DFT (PBEsol) run on (110) face of palladium finished: d-band center ε_d (top-layer Pd, vs. E_F) = -1.68 eV